Formula; System; Method; Remark; Result
gaseous Mg(EtCp)(NH2)⁻; doublet, anion of: amido(ethylcyclopentadienyl)magnesium; ωB97X-D3(BJ); the ion is at best metastable; "shortest Mg–C bond length (central atom to ligand) 2.439 Å; center-to-ligand d_max(Mg–C) 2.460 Å; d(Mg–N) 1.958 Å; EtCp-Mg-N angle 125 degrees"
gaseous MgCp(NEt2)⁻; doublet, anion of: (cyclopentadienyl)(diethylamido)magnesium; ωB97X-D3(BJ); the ion is at best metastable; "shortest Mg–C bond length (central atom to ligand) 2.451 Å; center-to-ligand d_max(Mg–C) 2.514 Å; d(Mg–N) 1.983 Å; Cg–Mg–N angle (Cg = Cp ring centroid) 126 degrees"
gaseous Mg(EtCp)F⁻; doublet, anion of: (ethylcyclopentadienyl)fluoromagnesium; ωB97X-D3(BJ); -; "shortest Mg–C bond length (central atom to ligand) 2.431 Å; center-to-ligand d_max(Mg–C) 2.506 Å; d(Mg–F) 1.837 Å; EtCp-Mg-F angle 123 degrees"